DFT results

Pr2Mn3CoGe4 (space group P-4m2) was studied in r2SCAN (remark: 4f moments left out), where its magnetization M equals 0.45 Bohr magnetons per atom.
Within r2SCAN, RbZn<sub>4</sub>As<sub>3</sub> (space group P4/mmm) is found to have a magnetization M of 0.00 Bohr magnetons per atom.